When tetragonal CdBeGe2As4 (I-4) (ε = +2% along [001], all other strain components zero) is calculated with GGA-PBEsol, the computed energy gap is 0.21 eV.